Computed values

When the Be$_{i}$–Mn$_{Ga}$ center in wurtzite GaN (P6$_{3}$mc) (charge +1, spin 5/2, about Cs symmetry, nucleus: Ga with 4 N at 1.91 to 2.00 Å and 1 Be at 2.61 Å, 3.49 Å from the atom with the most spin, mean of 2 alike) is calculated with PBEsol on HSE06 geometries (remark: the isotropic part lacks core polarization), the Fermi contact term for ⁶⁹Ga is 9.64 MHz and the dipolar hyperfine coupling T(⁶⁹Ga) (A∥ = A$_{iso}$ + 2T) is 0.70 MHz.